DFT results

Calculations on B6 Fe21 In2 in Fm-3m with PBE yield a cell length a of 10.76 Å.
With PBE, we obtain for In1 N3 Sc2 in Immm (under 6 GPa) a lowest optical phonon frequency at Γ (imaginary shown as negative) of 139.0 cm⁻¹, a mean electronic dielectric constant ε∞ of 9.393 and a n_avg (long-wavelength limit, mean over directions) of 3.065.
With PBE, we obtain for As2 In5 N1 P2 in R3m a cell volume per atom of 25.5 Å³ per atom.
Calculations on CsTi2CP in P4mm with PBEsol yield a C11 of 119.0 GPa, a C12 of 66.91 GPa, a C13 of 16.28 GPa, a C33 of 62.64 GPa and a C44 of -1.07 GPa.
Calculations on AlNbC2 in P3m1 with SCAN (remark: doubtful: it includes the strain energy of another functional's geometry) yield a ΔHf of -0.01 eV/atom.
Calculations on SnCdO2 in Cmc21 (at 1 GPa) with rev-vdW-DF2 yield a theoretical E_gap of 0.29 eV.
With MACE-MPA-0 (machine-learned potential), we obtain for Ag1 Cs2 Cu1 O2 in C2/m (remark: without LO-TO splitting) a highest-frequency Γ mode without LO–TO splitting of 572 cm⁻¹.
With PET-MAD-S 1.6 (machine-learned potential), we obtain for As1 Ga3 N1 P1 in P3m1 a bulk modulus B of 93 GPa.
Calculations on C2 Hf1 Si1 in P3m1 with PET-OMAD-S (machine-learned potential) yield a ΔHf of -0.09 eV/atom.
With rev-vdW-DF2, we obtain for Sn1 Te4 Zr1 in P2/m a cell volume per atom of 31.8 Å³ per atom.
With r2SCAN, we obtain for L11 NiCu in R-3m (remark: doubtful) a density of states N(E) averaged over approximately EF ± 0.2 eV of 0.798 states/eV per atom.
With PBE, we obtain for La1 O6 Ta1 Ti1 in Pna21 (biaxial ε∥ = -2.25%, (001) plane) (remark: doubtful) a harmonic average of the effective mass of holes over crystal directions of 2.027 m₀ and an energy difference ΔE with respect to the unstrained lattice of 13.39 meV per atom.